Calculations on an Al vacancy near the interface of SiO2 on the polar faces of Al0.25Ga0.75N (at 5.8 Å into Al0.25Ga0.75N off interface 1, the Al0.25Ga0.75N (0001) metal-polar face bordering SiO2, with bonds to 4 N) with HSE06 (remark: one site in one model; not converged with the cell's size; this method missed its lab check) yield a transition level above valence band of Al0.25Ga0.75N (-1/-2) of 1.88 eV, a transition level below conduction band of Al0.25Ga0.75N (-1/-2) of 1.84 eV, a transition level above valence band of amorphous SiO2 (-1/-2) of 2.77 eV and a transition level below conduction band of amorphous SiO2 (-1/-2) of 4.70 eV.
Calculations on (V_N + Cl) near the interface of polar-oriented Al0.25Ga0.75N with overlying Si3N4 (amorphous Si3N4 on Al0.25Ga0.75N(0001) (metal polarity), interface 1, 1.2 Å into the Si3N4) with HISS (remark: one site in one model; a metastable level in HSE06; includes a wider rearrangement of the stack; the same calculation in HSE06 missed its lab check) yield a transition level above valence band of Al0.25Ga0.75N (+1/0) of 3.23 eV.